{"compound": "Ti at the Σ5 (210)[001] symmetric tilt grain boundary in fcc Al", "system": "substituting for Al, 5.61 solute atoms per nm²", "method": "LAK + Landauer transport", "remark": "the same calculation in r2SCAN missed its lab check on pure metals' clean boundaries; the solute changed the boundary's structure; may not be converged", "ΔγGB (specific resistance change from the clean GB) [fΩ m²]": 0.538, "specific resistance [fΩ m²]": 0.988, "1 − T̄ (T̄ = mean electron transmission probability) [%]": 57.9, "Landauer conductance per unit area [×10¹⁵ S/m²]": 0.5857}
{"compound": "N at the Σ5 (310)[001] symmetric tilt grain boundary in bcc W", "system": "interstitial solute, 6.3×10¹⁴ atoms/cm²", "method": "PBEsol + Landauer transport", "remark": "the same calculation in r2SCAN missed its lab check on pure metals' clean boundaries; the solute changed the boundary's structure; may not be converged", "ΔγGB (specific resistance change from the clean GB) [fΩ m²]": 0.44, "specific resistance [fΩ m²]": 1.46, "1 − T̄ (T̄ = mean electron transmission probability) [%]": 58.2, "Landauer conductance per unit area [×10¹⁵ S/m²]": 0.3973}
{"compound": "carbon at a Σ5 (001) twist grain boundary in face-centered cubic iridium", "system": "interstitial solute, 2.71×10¹⁴ atoms/cm²", "method": "PBEsol + Landauer transport", "remark": "the same calculation in r2SCAN missed its lab check on pure metals' clean boundaries; may not be converged", "ΔγGB (specific resistance change from the clean GB) [fΩ m²]": -0.024, "specific resistance [fΩ m²]": 0.577, "1 − T̄ (T̄ = mean electron transmission probability) [%]": 54.1, "Landauer conductance per unit area [×10¹⁵ S/m²]": 0.9369}